DFT results

4H-SiC in P6₃mc, hexagonal, complex formed by Mg incorporated on the Si sublattice and Ga incorporated on the Si sublattice, 4H polytype, charge 0, spin 3/2, on the hexagonal site of Si and the quasi-cubic site of Si, about Cs symmetry, nucleus: C with 3 Si at 1.85 to 1.87 Å and 1 Mg at 2.12 Å, 3.52 Å from the atom with the most spin, mean of 2 alike
functional: r²SCAN on HSE06 geometries
remark: in a test radical the isotropic part was over 25% off the all-electron value
isotropic ¹³C hyperfine coupling a: 19.6 MHz
axial ¹³C hyperfine coupling b (A∥ = a + 2b): 13.2 MHz

cubic diamond (C), complex formed by a vacancy and substitutional Mg, charge -2, spin 1, about D3d symmetry, nucleus: C with 4 C at 1.50 to 1.55 Å, 1.5 Å from the atom with the most spin, mean of 6 alike
functional: r²SCAN on HSE06 geometries
remark: in a test radical the isotropic part was over 25% off the all-electron value
isotropic ¹³C hyperfine coupling a: -5.12 MHz
axial ¹³C hyperfine coupling b (A∥ = a + 2b): 0.40 MHz